At the LAK level, a Cu-on-Zn substitution in MoSi2-type Ti2Zn (1 in 9) shows a density of electronic states g(E) within roughly 0.4 eV on either side of the Fermi level of 0.713 states/eV per atom.